[PBEsol] L12 MnNi3(111) surface, 6.1 Å thick: electronic DOS in a window of about ±0.2 eV centered on the Fermi energy = 1.290 states/eV per atom, degree of spin polarisation around EF = -35.91 %, maximum site-projected spin moment = 3.417 Bohr magnetons
[PBE] tetragonal FeSe (#129), free-standing 2D crystal, 3-layer stack (remark: doubtful): electronic DOS in a window of about ±0.2 eV centered on the Fermi energy = 0.745 states/eV per atom
[LDA] monoclinic CrTe4Ti (#12), free-standing 2D crystal, 2-layer stack: electronic DOS in a window of about ±0.2 eV centered on the Fermi energy = 0.405 states/eV per atom, maximum site-projected spin moment = 3.033 Bohr magnetons
[r²SCAN] Cu3Al (P21/m): electronic DOS in a window of about ±0.2 eV centered on the Fermi energy = 0.257 states/eV per atom